DFT results

K2Li4BiSb (Pmm2) / HSE06 hybrid DFT (remark: without LO-TO splitting) / highest Γ-point phonon frequency 393 1/cm